Simulation summary

## TiV2O6 (Pnnm, #58)
derived from displacements and Berry phases for the dielectric response (r2SCAN+U) results
mean frequency of the polar vibrations: 27 cm⁻¹

## WMo2Se2S4 (P3m1, #156), carriers: holes
PBEsol, with HSE06's band energies results
acoustic phonons' share of the holes' resistance, to the nearest 5%: 10 %
holes' density-of-states mass on HSE06's bands: 0.93 mₑ